First-principles data

With AMSET without the carriers' screening of phonons (r2SCAN's bands fitted to HSE06's, with spin-orbit coupling), we obtain for HgCu₂SiTeS₃ (Cm, monoclinic) a maximum n-type power factor along the best axis at 600 K (AMSET) of 10.8 μW/(cm K²), an electrical conductivity at an electron concentration of 10¹⁹ cm⁻³ and 600 K (AMSET) of 89 S/cm and an electron drift mobility μ computed using AMSET at a carrier density of 10¹⁹ cm⁻³ and 600 K of 56 cm² V⁻¹ s⁻¹.